| crystal | system | theory | remark | lowest single-hop barrier (charge +2, the vacancy moves) [eV] |
|---|---|---|---|---|
| oxygen vacancy in amorphous In–Ga–O (In:Ga = 1:2) | site average | DD-PBE0 | a learned potential made the glass; not checked against measurements | 0.74 |